Computed values

Within DFT-PBEsol, the point defect Pd(Al) in zinc-blende aluminum nitride (1/27 substitution) is found to have a net spin moment of the cell of 3 μB and a largest spin moment on one atom of 1.162 μB.
The neutral point defect V(As) (next to 2 Ga and 2 In) in In2GaAl2As5 (I-4m2) (supercell of 50 atoms) was studied in DFT-PBEsol, where its theoretical widest gap near the Fermi level equals 0.760 eV and its theoretical gap between filled and empty levels equals 0.000 eV.
Within DFT-PBEsol, Zn substituting for Mg (4-fold site) in Mg2Ge (P31m) (1 in 18) is found to have a substitution energy of 0.36 eV.
Lu4ZrTi3O14 (R-3m) was studied in DFT-HSE06, where its theoretical band gap equals 4.29 eV.
Within BEEF-vdW, HfZr3In4N8 (I4mm) (remark: doubtful: it includes the strain energy of another functional's geometry) is found to have an energy of mixing from HfInN2 and ZrInN2 in the P4/nmm structure of -1.106 meV/atom.
Within DFT-r2SCAN, Ga substituting for Mg in Mg6TiO8 (Fm-3m) (16.7% Ga) (remark: doubtful) is found to have a theoretical widest gap near the Fermi level of 3.245 eV.
Within DFT-PBEsol, the neutral point defect Zn(Ti) (next to 3 N) in Ti3ZnCN (P-3m1) (48-atom supercell, elemental reference states) is found to have a formation energy of 2.40 eV.
Tl2VF6 (Fm-3m) was studied in DFT-r2SCAN, where its lattice constant a equals 8.513 Å.
Within r2SCAN+SOC, the (001) surface of CaRhSn2 (Cmcm) (3.7 Å film) is found to have a surface energy of 1.09 J/m².
Within DFT-HSE06, the CaIn3Bi2 (001) surface (C2/c) (t_film = 13.2 Å) (remark: doubtful: it includes the strain energy of another functional's geometry) is found to have a surface energy of 0.39 J/m².
The point defect Nb(Te) in PdTe2O5 (C2/c) (1/8 substitution) was studied in DFT-PBEsol (remark: doubtful: it relaxed to a cell whose proportions differ from the given one's by over 8%), where its substitution energy equals -4.32 eV.
Within r2SCAN+rVV10, the point defect I(Te) (3-fold site) in Sn2Ge2Se3Te (Pm) (1/4 substitution) is found to have a substitution energy of 0.28 eV.
the MgAg3Zn3 (0001) surface (P63/m) (t_film = 9.0 Å) was studied in HSE12, where its theoretical band gap equals 0.00 eV.
the gallium monoxide (010) surface (Immm) (t_film = 4.0 Å) was studied in DFT-HSE06, where its theoretical band gap equals 3.71 eV.
BaSrLi2Bi2Te6 (Pm) was studied in DFT-HSE06, where its density equals 5.821 g/cm³, its mean distance to the nearest neighbour equals 2.992 Å, its lattice constant a equals 9.382 Å, its lattice constant b equals 4.522 Å, its lattice constant c equals 9.861 Å and its β of the conventional cell equals 104.1 °.
Within DFT-r2SCAN, the (010) surface of In3PSb2 (Cm) (20.1 Å film) is found to have an ionization energy of 4.74 eV.